DFT results

With HSE06 hybrid DFT, we obtain for Ac2PtO4 (Cmce) a computed Eg^dir of 1.63 eV, a computed E_gap with SO coupling of 1.48 eV and a computed smallest direct gap including spin–orbit coupling (SOC) of 1.48 eV.
Calculations on Mg6In2Al (P-62m) with r2SCAN meta-GGA yield an average volume per atom of 21.9 Å³ per atom.
Calculations on La2Pt4GaSi3 (P-4m2) with r2SCAN meta-GGA yield a n(Ga 4s) per atom summed over filled states of 1.1, a mean energy of the filled gallium 4s states measured from the Fermi level of -6.88 eV, a n(Ga 4p) per atom summed over filled states of 2.1, a mean energy of the filled gallium 4p states measured from the Fermi level of -3.60 eV, a n(Si 3p) per atom summed over filled states of 2.8 and a mean energy of the filled silicon 3p states measured from the Fermi level of -3.90 eV.
Calculations on Rb4PmAc3O8 (R-3m) with r2SCAN meta-GGA yield an enthalpy of formation of -2.76 eV/atom.
Calculations on Sc3IrGa3 (C2/m) with r2SCAN meta-GGA yield an unscreened intraband plasma energy of 3.07 eV, a lowest bare plasma energy over all polarisations of 1.57 eV, a lowest plasmon frequency of 14.55 eV, a −Re(ε)/Im(ε) at a wavelength of 633 nm of 0.06, an absorptance averaged over the solar spectrum in the opaque limit of 44 % and a daylight transmittance of a 10 nm film of 30 %.
With r2SCAN meta-GGA, we obtain for NbCoSi (P4/nmm) a NN Co–Si separation of 2.28 Å and a NN Nb–Si separation of 2.64 Å.
Calculations on PrNiSb2 (P4/nmm) with r2SCAN meta-GGA yield an enthalpy of formation of -0.81 eV/atom.
With r2SCAN meta-GGA, we obtain for MgTi3Rh4 (R-3m) a volume-normalised absorption cross-section of a small spherical particle in water over 400–700 nm of 9.3 μm²/μm³ and a volume-normalised absorption cross-section of a small spherical particle in water over 700–1350 nm of 6.1 μm²/μm³.
Calculations on NiAsF (P21) with r2SCAN meta-GGA yield a TN of 355 K, a mean-field ordering temperature of 556 K, a paramagnetic Curie–Weiss temperature of -87 K, a width of the magnon spectrum of 320 meV and a maximum magnon velocity of 84 km s⁻¹.
Calculations on La2Bi4O9 (C2) with r²SCAN+SOC yield a spin splitting ΔEVB of 6 meV, a spin-splitting parameter α of the valence band of 0.07 eV Å and a spin-orbit-induced spin splitting in the conduction band of 5 meV.
Calculations on La3Cu2Ga7 (R-3m) with r2SCAN meta-GGA yield a ρλ along the worst axis of 24.9 ×10⁻¹⁶ Ω m².
With r2SCAN meta-GGA, we obtain for Ca2PdAlO6 (P21/c) an average Bader charge of Ca of 1.60 e, an average Bader charge of Pd of 1.60 e, an average Bader charge of Al of 2.59 e and an average Bader charge of O of -1.23 e.
Calculations on ordered SrMg0.5Zn0.5Au (Ibam) with r2SCAN meta-GGA yield a Bader volume averaged over Sr sites of 21.8 Å^3, a Bader volume averaged over Mg sites of 7.7 Å^3, a Bader volume averaged over Au sites of 42.0 Å^3 and a Bader volume averaged over Zn sites of 18.1 Å^3.
With r²SCAN+rVV10, we obtain for AgZrBr6 (C2/m) a magnetic moment per atom of 0.00 μB per atom.
Calculations on La2Rh3IrP4 (P-4m2) with r2SCAN meta-GGA yield a real part of the dielectric function at 633 nm of 2.9 and an imaginary part of the relative permittivity at 633 nm of 18.
With r2SCAN meta-GGA, we obtain for BaYAg2 (P4/mmm) a position of the reflectivity dip of 630 nm and a reflectance at the dip of 30 %.
With r2SCAN meta-GGA, we obtain for TiV2B2 (P4/mbm) a CIELAB lightness of 78, a CIELAB a* of 1, a b* (CIELAB color) of 3 and a C* of 4.
Calculations on CaScMg2 (P4/mmm) with r2SCAN meta-GGA yield a principal component of the electric field gradient at the calcium site of -1.14 ×10²¹ V/m², an asymmetry parameter η of the Ca EFG tensor of 0.00, a magnitude of the Ca quadrupole coupling constant of 1.13 MHz, a highest ν_NQR(Ca) of 0.241 MHz, a principal component of the electric field gradient at the scandium site of 2.05 ×10²¹ V/m² and an asymmetry parameter η of the Sc EFG tensor of 0.00.
With r2SCAN meta-GGA, we obtain for HfMnFe (Imma) an unscreened intraband plasma energy of 3.73 eV, a lowest bare plasma energy over all polarisations of 3.58 eV, a lowest plasmon frequency of 19.02 eV, an absorptance averaged over the solar spectrum in the opaque limit of 41 %, a daylight transmittance of a 10 nm film of 14 % and a width of the hyperbolic region of 0.00 eV.
With r2SCAN meta-GGA, we obtain for cobalt iodate (Co(IO3)2) (P21) a m*_DOS (electrons) of 3.4 mₑ, a 300 K effective density of conduction-band states NC of 1.5e+20 cm⁻³, a ΔE to next CB (same spin) of 0.05 eV, an absolute energy difference between the majority- and minority-spin conduction band edges of 0.48 eV, an effective hole mass of 15 mₑ and a hole DOS effective mass of 9.1 mₑ.
Calculations on La4YTe7 (Cm) with r²SCAN+rVV10 yield a crystallographic density Dx of 6.01 g/cc.
Calculations on Hf2Rh5GaB2 (P4/mbm) with r2SCAN meta-GGA yield a partial DOS of Hf 5d states at EF per eV and Hf atom of 0.60, a partial DOS of Rh 4d states at EF per eV and Rh atom of 0.36, a partial DOS of Ga 4s states at EF per eV and Ga atom of 0.042, a partial DOS of Ga 4p states at EF per eV and Ga atom of 0.14 and a partial DOS of B 2p states at EF per eV and B atom of 0.15.
Calculations on Ca2Al5 (C2/m) with r2SCAN meta-GGA yield a plasma frequency ωp of 4.29 eV, a Fermi velocity vF (rms) of 7.16 ×10⁵ m/s, a λ × ρ0 of 20.1 ×10⁻¹⁶ Ω m², a lowest Drude plasma frequency of 3.33 eV, a maximum Drude plasma frequency of 4.96 eV and a best-axis ρλ of 15.8 ×10⁻¹⁶ Ω m².
Calculations on RuNb4S8 (P63/mmc) with r2SCAN meta-GGA yield a partial DOS of Ru 4d states at EF per eV and Ru atom of 0.48, a partial DOS of Nb 4d states at EF per eV and Nb atom of 0.46 and a partial DOS of S 3p states at EF per eV and S atom of 0.11.
Calculations on the 119Sn Mössbauer spectrum of CaSn(OH)2Br2 (P3m1) with r2SCAN meta-GGA yield a chemical isomer shift of tin relative to SnO2 or CaSnO3 of 4.31 mm/s, a Mössbauer quadrupole splitting of tin of -0.36 mm/s, a principal component of the electric field gradient at the tin site of 4.33 ×10²¹ V/m² and an asymmetry parameter η of the Sn EFG tensor of 0.00.
With HSE06 hybrid DFT, we obtain for CsLiSeCl6 (P312) a computed Eg^dir of 3.98 eV, a computed E_gap with SO coupling of 3.75 eV and a computed smallest direct gap including spin–orbit coupling (SOC) of 3.82 eV.
Calculations on Sn2OF2 (C2/m) with r²SCAN+rVV10 shifted to the HSE06 gap yield a long-wavelength refractive index of 2.13, an optical dielectric constant of 4.55, an index of refraction n for 589 nm light of 2.26, a long-wavelength refractive-index anisotropy of 0.034, a birefringence (λ = 589 nm) of 0.043 and an Abbe's number of 11.
Calculations on BaAg2NpBr8 (P-1) with HSE06 hybrid DFT yield a computed Eg^dir of 1.98 eV.
Calculations on Li2Hg(HF2)F4 (C2/m) with r2SCAN meta-GGA yield a n(Hg 5d) per atom summed over filled states of 9.5, an occupied Hg 5d band center relative to the valence band maximum of -5.05 eV, a n(H 1s) per atom summed over filled states of 0.3, an occupied H 1s band center relative to the valence band maximum of -6.38 eV, a n(F 2p) per atom summed over filled states of 5.7 and an occupied F 2p band center relative to the valence band maximum of -2.42 eV.
Calculations on GaVSe3 (Pnma) with r2SCAN meta-GGA yield an enthalpy of formation of -0.84 eV/atom.
With r2SCAN meta-GGA, we obtain for AcC2 (I4/mmm) a Bader volume averaged over Ac sites of 24.3 Å^3 and a Bader volume averaged over C sites of 16.4 Å^3.
With r²SCAN+U shifted to the HSE06 gap, we obtain for Ca2FeSbO6 (I4/m) a no(589 nm) of 2.05 and a real part of the refractive index for E ∥ c at 589 nm of 2.08.